DFT results

At the r2SCAN level, tetragonal Ru2Si3 [P-4c2] shows a phonon free energy F_ph(50 K) of 50 meV per atom, a phonon free energy F_ph(100 K) of 48 meV per atom, a phonon free energy F_ph(200 K) of 37 meV per atom, a phonon free energy F_ph(298 K) of 17 meV per atom, a phonon free energy F_ph(600 K) of -84 meV per atom and a phonon free energy F_ph(1000 K) of -275 meV per atom.

At the r²SCAN+U level, Sr2Mn2SnO8 [No. 12] (for T = 600 K) shows a median mean free path of heat-carrying phonons of 27 nm, a median group speed of heat-conducting phonon modes of 3.2 km s⁻¹ and a median phonon lifetime (heat-carrying modes) of 7.3 ps.